{"formula": "monoclinic zirconia", "case": "C(O)-H(i) associate, charge 0, spin 1/2, on the O site with 3 Zr at a mean 2.09 Å, about C1 symmetry, nucleus: Zr with 6 O at 2.04 to 2.29 Å and 1 C at 2.33 Å, 2.33 Å from the atom with the most spin", "xc": "HSE", "remark": "this charge is never the stable one; the isotropic part is numerically unsure by about 3 MHz; the isotropic part lacks core polarization", "⁹¹Zr Fermi contact term A_iso [MHz]": -40.4}
{"formula": "HZO", "sg": "Pc", "case": "C(O)-V(O) associate, polar orthorhombic phase, Hf and Zr in alternate (001) planes, charge -1, spin 1/2, on the O site with 1 Hf and 2 Zr at a mean 2.11 Å and the O site with 2 Hf and 2 Zr at a mean 2.19 Å, about C1 symmetry, nucleus: Zr with 6 O at 2.11 to 2.23 Å, with the most spin", "xc": "PBEsol on HSE06 geometries", "remark": "this charge is never the stable one; the isotropic part is numerically unsure by about 3 MHz; the isotropic part lacks core polarization", "⁹¹Zr Fermi contact term A_iso [MHz]": -158}